Computed values

MACE-MPA-0 (machine-learned potential) predicts that a neutral Mg vacancy defect (Vac_Mg) (site 2 of 2) in trigonal MgZn2O3 [No. 156] (pure-element reservoirs, 36-atom supercell) has an energy of formation of 6.90 eV. GGA-PBEsol gives a thin (11-20)-oriented layer of PdTe (approximately 10 Å thick, with Ca on the outermost Pd sites) an electron work function of 3.97 eV. HSE06@PBE gives Ge2CO2 [I-4m2] a calculated energy gap of 2.74 eV. PBEsol+D3 gives a neutral In vacancy (site 2 of 2) in ε-InSe [P-6m2] (32-atom cell) (remark: doubtful: the moment doesn't fit the electron count, so bands are partly filled on this k-mesh) a net spin magnetic moment per cell of 0.531 Bohr magnetons and a largest single-site spin moment (m_max) of 0.027 Bohr magnetons.